DFT results

Calculations on tetragonal Co2 Ni1 W1 [P4/mmm] (uniaxial ε_[001] = +2.4%, ε⊥ = 0) with BLYP yield a mean magnitude of the group velocity on the Fermi surface of 2.373 10⁵ m/s.